First-principles data

Task: estimate the vdW-DF3-opt2 result for tetragonal Sr2WO4 (space group I4/mmm, #139) ((100)-plane biaxial strain: +2%).
Answer: near-Fermi-level density of states (DOS, window half-width ≈ 0.2 eV) 0.319 states/eV per atom, total energy per atom referenced to zero strain 6.987 meV atom⁻¹ and mean biaxial stress (tension positive) 4.131 GPa

Q: What does PBEsol+D3(BJ) give for MgCd2Zn3Te6 (space group P3m1)?
A: The orientationally averaged effective hole mass (harmonic average) is 0.224 m0.

Q: What does PET-MAD-S 1.6 (machine-learned potential) give for orthorhombic HfPd2Cu (space group Pmmn, #59)?
A: The bulk modulus is 152 GPa.

Q: What does HSE06 hybrid DFT give for orthorhombic TaCoNi (space group Cmcm, #63)?
A: The elastic Debye temperature θD is 393.2 K.

Task: estimate the revTPSS result for SrCaAg4Ge2S8 (space group P222).
Answer: calculated bandgap 0.41 eV

Task: estimate the DFT-LDA result for monoclinic C10H6B2F4N4 (space group C2/m, #12) (at p = 2 GPa).
Answer: effective mass of electrons 3.45 m0

Q: What does r2SCAN meta-GGA give for orthorhombic Ca2LiAuIn4 (space group Amm2, #38) (keeping the Sr2LiAuIn4 lattice)?
A: The nearest-neighbor distance averaged over all atoms is 2.991 Å and the mean Ca-site bond distance (CN = 13) is 3.511 Å.

Q: What does DFT (PBEsol) give for monoclinic Fe2PdPtTe8 (space group C2/m, #12) ((001)-plane biaxial strain: -1%)?
A: The calculated bandgap is 0.00 eV.